DFT results

1. AlMo₃ [Pm-3n, cubic], Al-rich by 0.2 at.%: r²SCAN + dilute-defect thermodynamics (remark: this method missed its lab check on diffusion in compounds; a lower path may exist) effective activation energy for divacancy-mediated diffusion at 300 °C (formation + migration) 8.69 eV
2. hydroxylated (101) face of α-cristobalite SiO₂ with 4.9 OH nm⁻² present as single silanols, band of the bend of OH bonded to Si (mixed with the motion of the slab's own bonds; Si-O stretch of OH bonded to Si; the higher in wavenumber of 2 such; 5 modes per cell) at the reacting site before the step O-H* + MoOCl4 → O-MoOCl3* + HCl, 1.6 nm² supercell: rev-vdW-DF2 (remark: such values missed their lab check in r2SCAN+rVV10) intensity-weighted centroid of the harmonic frequencies 961 cm⁻¹
3. an isolated pair of neutral Lu and Bi atoms, lowest electronic state found, head-on collision, by centre-of-mass energy: scalar-relativistic ωB97M-V (remark: not checked against measurements) internuclear separation at closest approach for E = 300 eV 1.029 Å, internuclear separation at closest approach for E = 1000 eV 0.780 Å, internuclear separation at closest approach for E = 3000 eV 0.589 Å
4. gaseous FeCl(CO)2, name: dicarbonylchloroiron: B2GP-PLYP-D3(BJ)//ωB97X-D3(BJ) (remark: not checked against measurements; a ground state's spin is unsure; spin-contaminated) ionization energy without geometry relaxation 8.15 eV, AIE 7.69 eV, vertical electron affinity EA_v 1.45 eV, electron affinity (adiabatic) 1.92 eV
5. gas-phase reaction AlH2(MeCp) → AlH3 + cyclo[C(CH2)CHCHCHCH]: PBE0-D3(BJ) (remark: the same calculation in ωB97M-V missed its lab check) reaction enthalpy at 298 K 221.1 kJ mol⁻¹, molar reaction entropy at 298 K, 1 bar 143 J/(mol K)
6. β-Si3N4(0001) with 6.0 OH and 6.0 NH per nm², etch step (*N)2(*NH)Si(OH) + HF(g) + NH3(g) → (*N)2SiF(OH)···*NH2 + NH3(g) (HF adding across the Si-N back bond (to *NH), with NH3 as the proton's relay), 1.50 nm² cell: r²SCAN+rVV10 (remark: one edge is a state of the slab's back; the surface is metastable, as it has a lower form) calculated band gap of the thin slab before the reaction step, including surface states 4.63 eV, calculated gap between the highest occupied and lowest unoccupied levels of the thin slab, surface states included, after the step and loss of any gaseous product 4.63 eV
7. rhombohedral BaO₃Ti, copper replacing barium, using elemental reference phases for the atomic chemical potentials: r²SCAN with HSE06 band edges (remark: not checked against measurements) formation energy for E_F in the middle of the band gap 6.90 eV, preferred defect charge q with the electron chemical potential at mid-gap 0.00 e
8. Si(110) with a monolayer of H (one on each outermost Si atom), etch step (*Si)(*SiH)2SiH + HBr(g) → (*Si)(*SiH)2SiBr + H2(g) (HBr replacing H), 1.25 nm² supercell: RPBE//r²SCAN+rVV10 (remark: r2SCAN+rVV10 missed its lab check on barriers) ΔE‡ relative to the adsorbed reactants 1.34 eV, E_TS (relative to separated reactants) 1.38 eV, reverse barrier from the adsorbed products 0.97 eV
9. LaF₃ (0001) surface, reaction La* + 3 F* + 3 Sn(acac)2(g) → La vacancy + La(acac)3(g) + 3 SnF(acac)(g) at a top La atom (originally bonded to 9 F), surface unit cell of 1.33 nm²: r²SCAN+rVV10 (remark: this method missed its lab check on which materials etch) overall ΔE per removed atom 4.98 eV
10. bare TiO₂ anatase (101), reaction Ti* + 4 CH3OH(g) → Ti vacancy holding 4 H + Ti(OCH3)4(g) at a top Ti atom (originally bonded to 5 O), surface unit cell of 1.55 nm²: r²SCAN+rVV10 (remark: this method missed its lab check on which materials etch) overall ΔE per removed atom -0.65 eV
11. lone H ad-atom directly on GaN(10-10), with no layer in between: r²SCAN+rVV10 (remark: not checked against measurements) adatom adsorption energy, E_ads = E(slab+atom) − E(slab) − E(atom) -2.999 eV
12. platinum (110) surface, bare before adsorption, with 2.3 × 10¹⁴ Cl atoms/cm² adsorbed, reaction Cl(g) → Cl(surface), surface unit cell of 0.87 nm²: rev-vdW-DF2//r²SCAN+rVV10 (remark: r2SCAN+rVV10 missed its lab check; its electronic state is in doubt; r2SCAN+rVV10's magnetism here may be an artefact) mean energy of reaction for building up this coverage from zero -3.42 eV
13. 4H-CSi, iron at an interstitial site, total magnetic moment 0 μB for q = +2 and 1 μB for q = +1, metastable configuration at q = +1: r2SCAN (remark: such values missed their lab check) E(q = +2, R_eq of q = +1) − E(q = +2, R_eq of q = +2) 0.37 eV, Huang-Rhys parameter for charge state +2, from the relaxed geometry of charge state +1 5.5, energy of the effective phonon mode at charge +2, 1D configuration coordinate for the +2/+1 transition 60 meV, E(q = +1, R_eq of q = +2) − E(q = +1, R_eq of q = +1) 0.35 eV, Huang-Rhys parameter for charge state +1, from the relaxed geometry of charge state +2 5.2, energy of the effective phonon mode at charge +1, 1D configuration coordinate for the +2/+1 transition 58 meV
14. Si–N bond cleavage by HF together with H₃O⁺ in the silicon nitride cluster model Si(NH₂)₂(OH)-NHSiH₃ in aqueous solution, 3 additional explicit water molecules, 1 M preassociated etchant, associative pathway: ωB97M-V/SMD//B3LYP-D4 (remark: this method missed its lab check; in ωB97M-V/SMD it lies below a neighboring minimum, so is no barrier from that side) ΔG(separated reactants → TS2) at 25 °C with 2 H transfers in TS2 -57.7 kJ mol⁻¹
15. AsGeSe [Pnna, orthorhombic], chlorine replacing selenium: DD-RSH-CAM (remark: this method missed its lab check) transition level (-/+) above E_v 1.64 eV, transition level (-/+) below E_c 0.84 eV
16. RuAl [Pm-3m], in hydrostatic tension: r2SCAN (remark: run without spin, though a magnetic state lies lower at the highest stress; past the first instability in r2SCAN) smallest ruthenium–ruthenium separation at maximum stress between atoms that were neighbours at zero strain 3.46 Å, maximum Ru-Ru distance at maximum stress among pairs that are neighbors at zero strain 3.46 Å, smallest aluminum–aluminum separation at maximum stress between atoms that were neighbours at zero strain 3.46 Å, maximum Al-Al distance at maximum stress among pairs that are neighbors at zero strain 3.46 Å, shortest interatomic distance d(Ru–Al) at the highest stress for pairs that were neighbours before straining 2.99 Å, longest Ru-Al distance at maximum stress among pairs that are neighbours in the undeformed lattice 2.99 Å